Simulation summary

DFT (r2SCAN) gives In4Ga3As7 (#160) a formation energy of -0.39 eV per atom. DFT (PBE) predicts that Al3As2PO12 (#5) (ε_[001] = +0.8%, uniaxial) has a volume of 14.4 Å³/atom.